formula	system	theory	remark	result
monoclinic HfO$_{2}$	Sn–C complex (Sn$_\text{Hf}$–C$_\text{O}$), on the O site with 3 Hf neighbours at a mean 2.08 Å, net spin 0 μB at charge +2 and 1 μB at charge +1, in a metastable form at charge +1	HSE06	it has rearranged away from the named sites; one charge is never the lowest (negative U); such values missed their lab check	relaxation energy in charge state +2, from the equilibrium geometry of charge state +1 1.20 eV; electron–phonon coupling strength (Huang–Rhys factor) in charge state +2, from the geometry of charge state +1 40; effective mode energy in charge state +2, one-dimensional +2/+1 configuration coordinate 25 meV; relaxation energy in charge state +1, from the equilibrium geometry of charge state +2 0.92 eV; electron–phonon coupling strength (Huang–Rhys factor) in charge state +1, from the geometry of charge state +2 36; effective mode energy in charge state +1, one-dimensional +2/+1 configuration coordinate 20 meV
α-cristobalite SiO$_{2}$(101) surface with 4.9 single silanol groups per nm²	band of the rock of CH3 bonded to Si (the lower in wavenumber of 2 such; 3 modes per cell) at the reacting site after the step O-H* + SiMe3(NC4H8) → O-SiMe2(NC4H8)* + CH4, 1.6 nm² cell	r²SCAN+rVV10	such values missed their lab check in r2SCAN+rVV10; the product may have lower forms; less sure, as it couples to atoms that were held	intensity-weighted band centre (harmonic) 710 cm^-1; harmonic wavenumber after deuteration (H → D) 557 cm^-1